Calculated properties

- NaCl-type NaBr: r2SCAN+rVV10 constant-volume specific heat capacity at 298 K 0.470 J/g·K
- Ge2SeS3 (Cm): r2SCAN+rVV10 constant-volume specific heat capacity at 298 K 0.416 J/g·K